First-principles data

formula, symmetry, theory, heat of formation [eV per atom]
CoNi₂Pt, "P4/mmm, no. 123", r²SCAN, -0.10